First-principles data

According to DFT (PBEsol), S diffusion along the coincidence interface of Rh(111) with N-terminated wurtzite AlN(000-1) (coincidence-site match of 4:3 surface cells, θ = 30°, AlN strain -0.1%, -0.1%) (remark: the same calculation in r2SCAN missed its lab check; an idealized interface; may depend on the cell's width) has an energy of the S_Rh–V_Rh pair relative to the most stable S state there of 0.27 eV.